At the r2SCAN level, Au₂AgIn₂Sn in #115 shows a lattice constant a of 4.670 angstrom and a cell parameter along the c axis of 6.373 angstrom.
According to PBEsol, Ti4Al7Ge in P-1 (close pair) has an electronic density of states near the Fermi level (within about 0.4 eV) of 0.514 states/eV per atom and a pair interaction energy E_int (negative values indicate attraction) of 0.202 eV.
According to PBEsol+DMFT, a Cr dopant on a Fe site (Cr_Fe) in FePd₃ in #194 (1 of 6 replaced) has a largest long-lived d-shell local moment in the paramagnetic state of 4.053 μB and a largest instantaneous d-shell magnetic moment of 4.191 μB.
According to r2SCAN, a Ga dopant on a vanadium site (Ga_V) in Ta₂VO₆ in #136 (1 of 4 replaced) (remark: not the ground state) has a ΔE_sub of 2.57 eV.
At the r2SCAN level, La3Pt3Ge in P-1 shows an atomic volume of 24.0 Å³/atom.
According to HSE06, the (100) surface of FeHgO in C2/m (4.3 Å film) (remark: doubtful) has an E_vac − E_VBM of 5.17 eV.
At the PBEsol level, a neutral Co-on-Ir antisite defect (Co_Ir) in Fe₄IrCoSi₂ in #115 (32-atom supercell) shows an electronic density of states near the Fermi level (within about 0.4 eV) of 0.595 states/eV per atom, a spin polarization around the Fermi energy of -7.82 %, a total spin moment per cell of 38.73 μB and a largest atomic spin magnetic moment of 2.697 μB.
According to PBEsol+D3, the (010) surface of Cs2SrSn2Se4 in C2/m (4.2 Å film) (remark: doubtful: it includes the strain energy of another functional's geometry) has an E_surf of 0.36 J/m².
At the PBEsol level, a neutral vacancy on the Mg sublattice (V_Mg) (next to 3 S and 1 Se) in ordered Mg₀.₅Cd₀.₅S₀.₇₅Se₀.₂₅ in #160 (32-atom supercell) (remark: doubtful) shows a total spin moment per cell of 0.248 μB and a largest atomic spin magnetic moment of 0.099 μB.
According to r2SCAN, a Ge dopant on a Sb site (Ge_Sb) (site 2 of 2) in ordered InP₀.₅Sb₀.₅ in #1 (1 of 9 replaced) has a calculated largest eigenvalue gap in the neighborhood of the Fermi level of 0.244 eV and a calculated E_LUMO − E_HOMO of 0.000 eV.
At the HSE06 level, a neutral vacancy on the F sublattice (V_F) in TlTaF₆ in #166 (24-atom supercell) shows a calculated largest eigenvalue gap in the neighborhood of the Fermi level of 3.274 eV, a calculated E_LUMO − E_HOMO of 2.161 eV, a total spin moment per cell of 1 μB and a largest atomic spin magnetic moment of 0.607 μB.
According to MACE-MPA-0 (machine-learned potential), the (001) facet of lead sesquioxide in #14 (t_film = 3.6 Å) has an E_surf of 0.55 J/m².